Calculated properties

Formula & Space group & Case & Functional & E$_{form}$ [eV] \\
\hline
LaYCu$_{2}$ & P4/mmm & neutral V$_{\mathrm{Y}}$, 32-atom cell, from the pure elements & PBEsol & 2.09 \\